Computed values

1. kesterite-type Ag2ZnGeS4: r2SCAN, of the electrons alone, at long wavelengths refractive index 2.545, birefringence 0.054
2. KI2O5F (space group Cm, no. 8): r2SCAN electronic permittivity by r2SCAN 3.23
3. LaCo2B2 (space group I4/mmm, no. 139): PBEsol phonon-limited resistivity at 300 K along the best direction 15.36 μΩ cm, ratio of the highest to the lowest resistivity by direction 1.62, resistivity at 300 K of a square wire 8 nm wide 25.6 μΩ cm
4. KBaTeBr (space group R3m, no. 160): vdW-DF-cx formation energy -1.74 eV/atom
5. Cs4Br3F2 (space group P-1, no. 2): r2SCAN, from the optical spectrum plasma energy of the free electrons 2.19 eV
6. Ge2SCl2 (space group Cmcm): r2SCAN+rVV10 volume 27.9 Å³/atom
7. DyTl3 (space group Pm-3m, no. 221): r2SCAN (remark: 4f moments left out) net magnetic moment 0.00 μB/atom
8. Li3PtSi (space group R3m, no. 160): PBEsol phonon-limited resistivity at 300 K along the best direction 8.50 μΩ cm, ratio of the highest to the lowest resistivity by direction 21.20, phonon-limited resistivity at 77 K by Ziman's formula 1.82 μΩ cm, rise of the phonon-limited resistivity with temperature at 300 K 0.39 % per K, Drude lifetime of the electrons at 300 K 15.0 fs, plasma energy in PBEsol 5.11 eV
9. BaB2C5 (space group C2): r2SCAN volume 13.1 Å³/atom
10. K3AlAs2O6 (space group P-3m1, no. 164): HSE06 theoretical least direct gap 4.93 eV
11. Li5Au5Zn6Al4 (space group I4, no. 79): r2SCAN formation energy -0.42 eV/atom
12. LiBePdBr5 (space group Pm): r2SCAN+rVV10 formation energy -0.94 eV/atom
13. Zr3GeO8 (space group I-42m, no. 121): r2SCAN electronic permittivity 4.79, lowest optical vibration at Γ 134 cm⁻¹, highest vibration at Γ, with the longitudinal shift 798 cm⁻¹, mean frequency of the polar vibrations 195 cm⁻¹
14. Nb2BC (space group Cmcm, no. 63): PBE density 7.49 g/cm³, energy above competing phases 29 meV/atom, cohesive energy 7.69 eV/atom, states at Fermi level 0.36 per eV per atom
15. NbSeS2 (space group P-1, no. 2): r2SCAN+rVV10 density-of-states mass of the electrons 1.18 mₑ, electron mass in the lightest direction 0.37 mₑ, electron mass in the heaviest direction 3.17 mₑ, electrons' distance to the next band at their edge 0.24 eV, density-of-states mass of the holes 2.44 mₑ, hole mass in the lightest direction 0.58 mₑ
16. α-Sr3(PO4)2: r2SCAN+rVV10 lowest optical vibration at Γ 69 cm⁻¹, highest vibration at Γ, with the longitudinal shift 1157 cm⁻¹